Compound & Theory & Remark & Energy of a form that breaks surface bonds, relative to the lowest intact form [eV] \\
\hline
Pt cluster of 4 atoms on the Si(111) surface, each top Si site bearing a single CH$_3$ & r²SCAN+rVV10 & this method missed its lab check; reactions weren't searched for, so a lower one may exist & -5.66 \\
a 4-atom Al cluster on bare C54-TiSi2(001) & r²SCAN+rVV10 & the thin slab distorts; the surface is metastable, as it has a lower form; this method missed its lab check; reactions weren't searched for, so a lower one may exist & -0.04 \\
Mn_2 cluster on 1L-MoSe$_2$ & r²SCAN+rVV10 & this method missed its lab check; reactions weren't searched for, so a lower one may exist & -2.29 \\
a 3-atom Re cluster on monolayer MoS2 & r²SCAN+rVV10 & this method missed its lab check; reactions weren't searched for, so a lower one may exist & -1.51 \\
Co_3/TiN(111) with 1 ML O in the next-layer N sites and H bonded to 1/3 of the O & r²SCAN+rVV10 & an idealized termination; this method missed its lab check; reactions weren't searched for, so a lower one may exist & -2.53 \\
6-atom Ni cluster on the bare RuO$_2$(110) surface & GGA-PBEsol & the slab's magnetism may be an artefact; the same calculation in r2SCAN+rVV10 missed its lab check; reactions weren't searched for, so a lower one may exist & -0.55 \\
4-atom Ru cluster on α-cristobalite SiO$_2$(101) at 4.9 Cl nm⁻² & r²SCAN+rVV10 & this method missed its lab check; reactions weren't searched for, so a lower one may exist & -2.01 \\
adsorbed Ti 3-mer on clean rutile-type TiO$_2$(110) & r²SCAN+rVV10 & depends on the slab's thickness; this method missed its lab check; reactions weren't searched for, so a lower one may exist & -1.50 \\